With DFT (r2SCAN), we obtain for a neutral Sc-on-Rh antisite in Sc2Rh4Cu2B in I4/mmm (36-atom cell, from the pure elements) a defect formation energy of 1.3 eV.

With DFT-PBEsol, we obtain for a neutral vacant vanadium site in orthorhombic Ba2VN3 in Cmcm (36-atom supercell, elemental reference states) a defect formation energy of 11.7 eV.